Formula & Symmetry & Case & Method & Result \\
\hline
PtK$_{2}$C$_{2}$ & #164 & - & HSE06 & calculated energy band gap 1.62 eV \\
MgBi$_{2}$Te$_{4}$ & #12 & - & r²SCAN+rVV10 & E$_{f}$ -0.46 eV atom⁻¹ \\
Ag$_{8}$Pt$_{7}$Ba$_{3}$ & #189 & - & r²SCAN & theoretical density 11.78 g/cm³; decomposition energy (negative if stable) 32 meV per atom; cohesive energy per atom 4.23 eV atom⁻¹; DOS at E$_{F}$ 0.25 per eV per atom \\
tetragonal VLaO$_{4}$ & #141 & Vac$_{\mathrm{O}}^{0}$ & PBE0 & net moment change per monovacancy (ΔM$_{vac}$) 0.00 μ_B \\
Ni$_{3}$CoH$_{4}$ & #221 & - & r²SCAN & E$_{f}$ 0.05 eV atom⁻¹ \\
Ta$_{2}$Zr$_{6}$C$_{7}$ & #225 & - & r²SCAN & bulk modulus B$_{0}$ 235 GPa \\
Sc2TiO5 & Pnma & - & HSE06 & calculated smallest valence-to-conduction band separation at the same k-point 4.94 eV; theoretical density 4.08 g/cm³; decomposition energy (negative if stable) 46 meV per atom \\
Co4IrPd4 & I4/mmm & - & r²SCAN & theoretical density 11.89 g/cm³; decomposition energy (negative if stable) 34 meV per atom; cohesive energy per atom 4.70 eV atom⁻¹; DOS at E$_{F}$ 0.83 per eV per atom \\